DFT results

r2SCAN+rVV10 with HSE06 band edges run on MgGeTe2 (space group R-3m), Mg on Ge's site, in the growth that favours it most (remark: Its formation energy is below zero at every Fermi level, so either the crystal takes up this defect in bulk, or a competing phase that would limit it isn't listed) finished: midgap formation energy = -0.46 eV
r2SCAN with HSE06 band edges run on Sr2TaN3 (space group Cmc21), interstitial Sr, in the growth that favours it most (remark: further charges may be stable) finished: midgap formation energy = 2.46 eV